DFT results

1. monoclinic HfO2 in P2_1/c, Te_{O}, O site type: 4 × Hf at mean 2.20 Å, spin polarization 0 μB at q = +6 and 1 μB at q = +5: DD-r²SCAN (remark: it has rearranged away from the named sites; one charge is never the lowest (negative U); an unsure charge correction; the host also self-traps holes; such values missed their lab check) vertical photoionization energy (hole release from charge +6) 3.97 eV